Computed values

Task: estimate the r2SCAN result for a LaPt electrode on a-ZrO₂ (remark: a learned potential made the glass).
Answer: vacuum work function of the separated metal slab 2.76 eV and unrelaxed interfacial separation energy per unit area 3.35 J/m²